[r2SCAN+D3(BJ)+SOC] AlGa3InP5 [R3m, rhombohedral]: volume = 21.1 Å^3/atom